* 1T-S₂Ti (space group P3̄m1), +1% uniaxial strain parallel to [112̄0]: HSE06+D3(BJ) (remark: without LO-TO splitting) highest zone-center phonon frequency 411 cm⁻¹
* Cu2HgSiSe2S2 (space group Fmm2): DFT (PBEsol) transverse speed of sound in a polycrystal 2.139 km/s, elastic Debye temperature 261.9 K
* Al₂CuLiSe₄ (space group I4̄): hybrid DFT (HSE06) calculated band gap 3.00 eV
* GeIr₂Zn (space group P4/mmm): DFT (PBEsol) elastic constant C33 277.8 GPa, elastic constant C44 64.78 GPa, Drude plasma energy (mean over directions) 4.951 eV, Drude plasma energy (in the basal plane) 5.204 eV, Drude plasma energy (along c) 4.404 eV, resistivity times mean free path, ρλ (mean over directions) 17.24 10⁻¹⁶ Ω m²
* Pd₂Pt (space group Cmcm), -1.5% uniaxial strain parallel to [001]: DFT (r2SCAN) lattice constant a 3.968 Å, lattice constant b 11.83 Å, lattice constant c 3.829 Å, density 15.07 g/cm³, mean distance to the nearest neighbour 2.743 Å, shortest distance from Pt to its first shell of neighbours 2.730 Å
* B₂GaN₂P (space group I4̄m2): DFT (r2SCAN) formation energy -0.40 eV per atom
* Ag₂Cl₆Zr (space group R3̄), +2% (0001) biaxial strain: DFT-LDA energy relative to the unstrained cell 2.275 meV/atom, mean in-plane stress, positive in tension 0.777 GPa
* La4S2TeSeH4 (space group C2/m): DFT (r2SCAN) density 5.813 g/cm³, mean distance to the nearest neighbour 2.609 Å, lattice constant a 17.61 Å, lattice constant b 4.121 Å, lattice constant c 7.150 Å, β of the conventional cell 113.9 °
* CaO₆Sc₂Ti (space group R3̄), in the unit cell of CaSc₂HfO₆: DSH calculated band gap 6.77 eV
* VPd2Pt (space group P4/mmm), -2.4% biaxial strain in the (100) plane, other dimensions held: DFT (r2SCAN) density of states within about 0.2 eV of the Fermi level 0.820 states/eV per atom, mean Fermi velocity 2.989 10⁵ m/s, spin polarisation near the Fermi level 71.88 %, largest spin moment on one atom 1.615 μB, energy relative to the unstrained cell 26.41 meV/atom, mean in-plane stress, positive in tension -12.86 GPa
* TaTiCN (space group P-6m2), on the lattice of TaWCN: hybrid DFT (HSE06) density of states within about 0.2 eV of the Fermi level 0.475 states/eV per atom
* CuAuAgIn (space group I-4m2), on the lattice of PdAuAgIn: r2SCAN+rVV10 density of states within about 0.2 eV of the Fermi level 0.273 states/eV per atom, mean Fermi velocity 13.33 10⁵ m/s